Computed values

According to LAK, Lu2Pt (space group Pnma) (r2SCAN structure, axes b < a < c) has a ballistic conductance per area (across the (001) plane) of 0.342 ×10¹⁵ S/m², a ballistic conductance per area (across the (100) plane) of 0.224 ×10¹⁵ S/m², a ballistic conductance per area (across the (010) plane) of 0.415 ×10¹⁵ S/m², a ballistic conductance per area (across the (110) plane) of 0.366 ×10¹⁵ S/m², a ballistic conductance per area (across the (101) plane) of 0.272 ×10¹⁵ S/m² and a ballistic conductance per area (across the (011) plane) of 0.389 ×10¹⁵ S/m².
According to DFT-HSE06, Ge1 Ni2 Zn1 (space group #225) (remark: not checked against measurements) has a ballistic conductance per area (across the (001) plane) of 1.05 ×10¹⁵ S/m², a ballistic conductance per area (across the (110) plane) of 1.03 ×10¹⁵ S/m², a ballistic conductance per area (across the (111) plane) of 1.05 ×10¹⁵ S/m² and a ballistic conductance per area (mean over all planes) of 1.04 ×10¹⁵ S/m².
At the LAK level, Li13 Sn5 (space group #164) (after r2SCAN structural relaxation) shows a ballistic conductance per area (across the (0001) plane) of 0.213 ×10¹⁵ S/m², a ballistic conductance per area (across the (10-10) plane) of 0.334 ×10¹⁵ S/m², a ballistic conductance per area (across the (11-20) plane) of 0.330 ×10¹⁵ S/m² and a ballistic conductance per area (across the (10-11) plane) of 0.325 ×10¹⁵ S/m².
According to DFT-PBEsol, La1 P1 Pd1 (space group #194) (after r2SCAN structural relaxation) has a ballistic conductance per area (across the (0001) plane) of 0.0697 ×10¹⁵ S/m², a ballistic conductance per area (across the (10-10) plane) of 0.153 ×10¹⁵ S/m², a ballistic conductance per area (across the (11-20) plane) of 0.151 ×10¹⁵ S/m² and a ballistic conductance per area (across the (10-11) plane) of 0.144 ×10¹⁵ S/m².